First-principles data

We ran r2SCAN+rVV10 on monoclinic C4H4BrN2O3Rb (space group P21/c) and found that its average Bader volume of Rb is 27.1 Å3, its average Bader volume of C is 5.8 Å3, its average Bader volume of O is 18.4 Å3, its average Bader volume of N is 13.7 Å3, its average Bader volume of H is 4.0 Å3 and its average Bader volume of Br is 41.1 Å3. We ran r2SCAN+U on triclinic MgCr3S3O24Se3 (space group P1) and found that its average Bader volume of Mg is 4.7 Å3, its average Bader volume of Cr is 7.4 Å3, its average Bader volume of Se is 8.1 Å3, its average Bader volume of S is 3.4 Å3 and its average Bader volume of O is 15.3 Å3. We ran r²SCAN on NiBiAs (space group Pmn21) and found that its average Bader volume of Ni is 13.2 Å3, its average Bader volume of Bi is 25.1 Å3 and its average Bader volume of As is 21.3 Å3. We ran r2SCAN+rVV10 on orthorhombic C5H9GdN2O8 (space group C2221) and found that its average Bader volume of N is 17.7 Å3, its average Bader volume of H is 4.7 Å3, its average Bader volume of Gd is 13.9 Å3, its average Bader volume of C is 6.5 Å3 and its average Bader volume of O is 15.7 Å3. We ran r²SCAN on trigonal Ga2MoV3C2 (space group P3m1) and found that its average Bader volume of V is 9.5 Å3, its average Bader volume of Mo is 13.5 Å3, its average Bader volume of Ga is 17.4 Å3 and its average Bader volume of C is 10.2 Å3. When orthorhombic ZnCa2SrO4 (space group Cmcm) is calculated with r²SCAN, the average Bader volume of Sr is 16.9 Å3, the average Bader volume of Ca is 11.6 Å3, the average Bader volume of Zn is 10.2 Å3 and the average Bader volume of O is 15.6 Å3. We ran r²SCAN on tetragonal Ir4Y5Ge10 (space group P4/mbm) and found that its average Bader volume of Y is 15.3 Å3, its average Bader volume of Ir is 23.1 Å3 and its average Bader volume of Ge is 19.5 Å3. We ran r²SCAN on tetragonal CuRuTi4 (space group P4/mmm) and found that its average Bader volume of Ti is 13.1 Å3, its average Bader volume of Ru is 20.9 Å3 and its average Bader volume of Cu is 18.4 Å3.